Simulation summary

Formula, Symmetry, System, Theory, Result
orthorhombic CSi5, Imm2, -, DFT-PBEsol, density of electronic states g(E) within roughly 0.2 eV on either side of the Fermi level 0.081 states/eV per atom
CuPt-ordered Ga2AsSb, R3m, "+3% biaxial strain in the (0001) plane, other dimensions held", DFT (LDA), density of electronic states g(E) within roughly 0.2 eV on either side of the Fermi level 0.045 states/eV per atom; strain-induced change in total energy 20.27 meV per atom; average in-plane stress (σxx + σyy)/2 (tensile > 0) 3.989 GPa
Ag2NiSn, P4/mmm, -, HSE12s, density of electronic states g(E) within roughly 0.2 eV on either side of the Fermi level 0.293 states/eV per atom; mean carrier speed at the Fermi energy 10.85 10⁵ m/s
tetragonal niobium tetrafluoride (NbF4), I4/mmm, under uniaxial strain of -1% in the [100] direction, r2SCAN+rVV10, "density of electronic states g(E) within roughly 0.2 eV on either side of the Fermi level 0.484 states/eV per atom; strain-induced change in total energy 1.334 meV per atom; σ (uniaxial, tension positive) -3.233 GPa"
Heusler TiCo2Ge, -, -, r2SCAN+SOC, density of electronic states g(E) within roughly 0.2 eV on either side of the Fermi level 0.207 states/eV per atom; maximum atom-resolved spin moment 1.175 Bohr magnetons; magnitude of the largest atomic orbital magnetic moment 0.028 Bohr magnetons
Hg3SbS4, P-43m, -, DFT-r2SCAN, density of electronic states g(E) within roughly 0.2 eV on either side of the Fermi level 0.618 states/eV per atom
tetragonal zirconium cobalt arsenide (ZrCo2As2), I4/mmm, -, DFT (LDA), density of electronic states g(E) within roughly 0.2 eV on either side of the Fermi level 0.601 states/eV per atom; spin polarisation in the vicinity of the Fermi level -21.87 %; maximum atom-resolved spin moment 0.557 Bohr magnetons
tetragonal MoPd4 intermetallic, I4/m, -, DFT-HSE06, density of electronic states g(E) within roughly 0.2 eV on either side of the Fermi level 0.636 states/eV per atom; GH 81.36 GPa; modulus of elasticity (Hill average) 217.3 GPa; C11 306.4 GPa; C12 153.7 GPa; C13 191.6 GPa